When cubic Ni<sub>2</sub>AlGe (Fm-3m) is calculated with r2SCAN, the integrated solar absorptance A<sub>sol</sub> of an optically flat surface is 40 %, the −Re(ε)/Im(ε) at a wavelength of 633 nm is 0.00, the spectral reflectance at 633 nm is 54 %, the light transmittance τ<sub>v</sub> of a layer of thickness 10 nm under daylight illumination is 21 %, the reflectance difference between polarizations at 633 nm is 0 points and the ω<sub>p</sub>,mid/ω<sub>p</sub>,max (principal values) is 1.

We ran r2SCAN on orthorhombic Ca<sub>2</sub>AgSi<sub>3</sub> (Fmmm) and found that its integrated solar absorptance A<sub>sol</sub> of an optically flat surface is 58 %, its −Re(ε)/Im(ε) at a wavelength of 300 nm is 0.23, its spectral reflectance at 300 nm is 50 % and its light transmittance τ<sub>v</sub> of a layer of thickness 10 nm under daylight illumination is 27 %.

We ran r2SCAN+rVV10 on Cs1 Ta1 Te3 (#194) and found that its integrated solar absorptance A<sub>sol</sub> of an optically flat surface is 64 %, its −Re(ε)/Im(ε) at a wavelength of 633 nm is 0.00 and its spectral reflectance at 633 nm is 36 %.

We ran r2SCAN on orthorhombic CaZn<sub>4</sub>Al (Cmmm) and found that its integrated solar absorptance A<sub>sol</sub> of an optically flat surface is 33 %, its −Re(ε)/Im(ε) at a wavelength of 300 nm is 0.93, its spectral reflectance at 300 nm is 62 %, its light transmittance τ<sub>v</sub> of a layer of thickness 10 nm under daylight illumination is 13 % and its reflectance difference between polarizations at 300 nm is 18 points.

When orthorhombic NaBaNiGe (Cmcm) is calculated with r2SCAN, the integrated solar absorptance A<sub>sol</sub> of an optically flat surface is 43 %, the −Re(ε)/Im(ε) at a wavelength of 633 nm is 0.49, the spectral reflectance at 633 nm is 50 %, the light transmittance τ<sub>v</sub> of a layer of thickness 10 nm under daylight illumination is 54 %, the reflectance difference between polarizations at 633 nm is 3 points and the imaginary part of the interband dielectric function averaged over 800–2500 nm is 27.3.

We ran r2SCAN on cubic gold diantimonide (Pa-3) and found that its integrated solar absorptance A<sub>sol</sub> of an optically flat surface is 36 %, its −Re(ε)/Im(ε) at a wavelength of 633 nm is 0.11, its spectral reflectance at 633 nm is 63 %, its light transmittance τ<sub>v</sub> of a layer of thickness 10 nm under daylight illumination is 14 %, its reflectance difference between polarizations at 633 nm is 0 points and its imaginary part of the interband dielectric function averaged over 800–2500 nm is 34.9.

When tetragonal SrNi<sub>2</sub>Ge<sub>2</sub> (I4/mmm) is calculated with r2SCAN, the integrated solar absorptance A<sub>sol</sub> of an optically flat surface is 45 %, the −Re(ε)/Im(ε) at a wavelength of 633 nm is 0.00, the spectral reflectance at 633 nm is 37 %, the light transmittance τ<sub>v</sub> of a layer of thickness 10 nm under daylight illumination is 36 %, the reflectance difference between polarizations at 633 nm is 10 points and the imaginary part of the interband dielectric function averaged over 800–2500 nm is 14.7.

We ran r2SCAN on orthorhombic CaAgZn (Pnma) and found that its integrated solar absorptance A<sub>sol</sub> of an optically flat surface is 27 %, its −Re(ε)/Im(ε) at a wavelength of 350 nm is 1.19, its spectral reflectance at 350 nm is 58 %, its light transmittance τ<sub>v</sub> of a layer of thickness 10 nm under daylight illumination is 31 %, its reflectance difference between polarizations at 350 nm is 22 points and its ω<sub>p</sub>,mid/ω<sub>p</sub>,max (principal values) is 0.82.